When the etch step *MoF3 + *F → MoF4(g) (the Mo is an adatom, and takes F from the terrace) on Mo(110) whose terrace holds 0.9 F atoms per nm² (1.12 nm² surface cell) is calculated with rev-vdW-DF2//r2SCAN+rVV10 (remark: not checked against measurements; a structure isn't fully relaxed; the open-shell product is less sure), the energy cost of releasing the gaseous product from its lowest adsorbed form found is 4.32 eV. When WOF4 on α-cristobalite SiO2(101) with 4.9 single silanols per nm² (adsorbed without dissociation, 0.61/nm²) is calculated with r2SCAN+rVV10 (remark: this method missed its lab check), the adsorption energy (negative if bound) is -1.10 eV.